DFT results

Cs2I4InRb in P2/m, no. 10
functional: r2SCAN+rVV10
theoretical largest energy gap near the Fermi level: 3.242 eV
theoretical highest occupied to lowest unoccupied eigenvalue gap: 3.242 eV

weberite (AlF7MgNa2), S_F (next to 1 Al), substituted fraction x = 1/28
functional: vdW-DF-cx
theoretical largest energy gap near the Fermi level: 3.949 eV
theoretical highest occupied to lowest unoccupied eigenvalue gap: 0.192 eV

In2AlBP4 in Amm2, Zn substituting for Al, 1 in 4
functional: HSE
theoretical largest energy gap near the Fermi level: 0.884 eV
theoretical highest occupied to lowest unoccupied eigenvalue gap: 0.000 eV

Ga2S2Te in I4_1md, no. 109
functional: DD-r2SCANH
theoretical largest energy gap near the Fermi level: 3.561 eV
theoretical highest occupied to lowest unoccupied eigenvalue gap: 3.561 eV

beta-aluminum titanate
functional: GW (G0W0@r2SCAN)
theoretical largest energy gap near the Fermi level: 5.639 eV
theoretical highest occupied to lowest unoccupied eigenvalue gap: 5.639 eV

W3MoSe2Te6 in P-6m2, neutral Se-on-Te antisite (site 1 of 3), 36-atom cell
functional: r²SCAN
theoretical largest energy gap near the Fermi level: 0.445 eV
theoretical highest occupied to lowest unoccupied eigenvalue gap: 0.445 eV

θ-Al2O3 in C2/m, Ni substituting for Al (4-fold site), 1 in 16
functional: HSE
theoretical largest energy gap near the Fermi level: 3.071 eV
theoretical highest occupied to lowest unoccupied eigenvalue gap: 3.071 eV
M_tot per cell: 3 μB
maximum spin magnetic moment on a single atom: 2.067 μB
measured: undoped Al2O3 (θ, C2/m): band gap 7.4 eV

PbCd3S3Se in Cm
functional: MGGAC
theoretical largest energy gap near the Fermi level: 1.230 eV
theoretical highest occupied to lowest unoccupied eigenvalue gap: 1.230 eV

Ba2InO6Sb in Fm-3m, no. 225, Ga_In, substituted fraction x = 1/4
functional: HSE
theoretical largest energy gap near the Fermi level: 2.415 eV
theoretical highest occupied to lowest unoccupied eigenvalue gap: 2.415 eV

AgBa2O4Sc in P4/mmm, no. 123, Cd_Sc, substituted fraction x = 1/4
functional: LDA
theoretical largest energy gap near the Fermi level: 1.672 eV
theoretical highest occupied to lowest unoccupied eigenvalue gap: 0.000 eV

GeBiSbTe4, sheet
functional: LDA
theoretical largest energy gap near the Fermi level: 0.800 eV
theoretical highest occupied to lowest unoccupied eigenvalue gap: 0.800 eV

C3Ca3Cl2 in Cmcm, no. 63, Sr_Ca (8-fold site), substituted fraction x = 1/12
functional: r²SCAN
theoretical largest energy gap near the Fermi level: 1.553 eV
theoretical highest occupied to lowest unoccupied eigenvalue gap: 1.553 eV

Li4MoO5 in P-1, no. 2, Se_O (site 1 of 5), substituted fraction x = 1/20
functional: HSE
theoretical largest energy gap near the Fermi level: 2.664 eV
theoretical highest occupied to lowest unoccupied eigenvalue gap: 2.664 eV

tetragonal BaTiO3 in P4mm
functional: DSH
theoretical largest energy gap near the Fermi level: 4.378 eV
theoretical highest occupied to lowest unoccupied eigenvalue gap: 4.378 eV
measured: band gap 3.3 eV (perovskite, approximate)

Be2S4Se3Zn5 in R3m, no. 160
functional: HSE
theoretical largest energy gap near the Fermi level: 3.050 eV
theoretical highest occupied to lowest unoccupied eigenvalue gap: 3.050 eV

AlGa5Sb6 in Pmm2, no. 25, In_Al, substituted fraction x = 1/4
functional: HSE
theoretical largest energy gap near the Fermi level: 0.853 eV
theoretical highest occupied to lowest unoccupied eigenvalue gap: 0.853 eV

BeHgS2 in R3m, no. 160, Ga_Hg, substituted fraction x = 1/13
functional: HSE
theoretical largest energy gap near the Fermi level: 1.790 eV
theoretical highest occupied to lowest unoccupied eigenvalue gap: 0.000 eV

GeN8Y6Zn in P-42m, no. 111, Ge_i^{×}, supercell of 32 atoms
functional: HSE
theoretical largest energy gap near the Fermi level: 1.362 eV
theoretical highest occupied to lowest unoccupied eigenvalue gap: 0.974 eV

Ag2AlF6Na in R-3, no. 148, Li_i^{×}, supercell of 30 atoms
functional: HSE
remark: doubtful
theoretical largest energy gap near the Fermi level: 3.635 eV

C2N4SrZn in P2_1/m, no. 11, C_Zn^{×}, supercell of 32 atoms
functional: DD-r2SCANH
theoretical largest energy gap near the Fermi level: 4.556 eV
theoretical highest occupied to lowest unoccupied eigenvalue gap: 4.556 eV

Ag2GeSSe2 in Cmc2_1, no. 36
functional: HSE
theoretical largest energy gap near the Fermi level: 1.124 eV
theoretical highest occupied to lowest unoccupied eigenvalue gap: 1.124 eV

ordered In0.25Ga0.75Te0.5Se0.5 in R3m, no. 160, Cd_Ga (next to 1 Ga and 3 Se), substituted fraction x = 1/12
functional: HSE06+D3(BJ)
theoretical largest energy gap near the Fermi level: 0.450 eV
theoretical highest occupied to lowest unoccupied eigenvalue gap: 0.000 eV

SrBi2SnO6 in R3, Pb substituting for Sn, 1 in 4
functional: HSE
theoretical largest energy gap near the Fermi level: 3.137 eV
theoretical highest occupied to lowest unoccupied eigenvalue gap: 3.137 eV

TlSnCl3 (thallium tin trichloride) in P-1, no. 2, Kr_i^{×}, supercell of 30 atoms
functional: HSE
theoretical largest energy gap near the Fermi level: 3.147 eV
theoretical highest occupied to lowest unoccupied eigenvalue gap: 3.147 eV